compound  symmetry  case  functional  remark  result  observed
ordered Ga0.5Al0.5As  Cm, monoclinic  neutral arsenic vacancy (site 1 of 8), pure-element reservoirs, 32-atom supercell  PBE  doubtful: it includes the strain energy of another functional's geometry  E_f 2.9 eV  -
AlGaP2  Cm  -  PET-MAD-S 1.6 (machine-learned potential)  -  average volume per atom 21 Å³/atom  -
Nb3V2N5  Amm2  -  PBE  -  DOS near EF (about ±0.2 eV) 0.153 states/eV per atom  -
cubic strontium difluoride  Fm-3m, cubic  (111) slab, film 10.2 angstroms in thickness  WC  -  surface energy σ 0.5 J m⁻²  surface energy 0.43 J/m² (single crystal, (111) face, cleavage)
ordered W0.4Mo0.6N  P-6m2, hexagonal  neutral molybdenum vacancy (site 1 of 2), pure-element reservoirs, 40-atom supercell  SevenNet-l3i5 (machine-learned potential)  -  E_f 0.2 eV  -
magnesium titanium trioxide  C2/m, monoclinic  (001) slab, film 17.8 angstroms in thickness  r2SCAN  -  ionisation energy 8.4 eV  -
Pd2GeSi  P21/m  (001) surface, 18.9 Å film  PBE  -  DOS near EF (about ±0.2 eV) 0.364 states/eV per atom  -
SnTiCo2O6  R3, rhombohedral  -  PBEsol  -  E_form -1.7 eV/atom  -
TaNbC2  R-3m  B substituting for C, 1 in 14  AM05  -  DOS near EF (about ±0.4 eV) 0.329 states/eV per atom  -
zinc-blende GaAs  F-43m  Te substituting for As, 1 in 16  PET-OMAD-S (machine-learned potential)  -  ΔE_sub 0.2 eV  -
Al2Zr3Hf3N2  Amm2, orthorhombic  neutral antisite aluminum on the hafnium sublattice (14-fold site), pure-element reservoirs, 30-atom supercell  PBEsol  -  E_f 1.6 eV  -
beta-plumbous oxide  -  neutral oxygen vacancy, 32-atom cell, Pb-rich growth conditions  rVV10  -  E_f 0.9 eV  -